Simulation summary

With r2SCAN, we obtain for the Mn-Ru pair (Mn on Cu's site and Ru on Cu's site) in Cu in Fm3̄m (108-site cell, d_pair = 2.50 Å, site-to-site distance 2.53 Å, 4 host neighbors in common) a d_min(Ru-Cu) of 2.56 Å and a displacement of Ru from the ideal lattice site of 0.01 Å.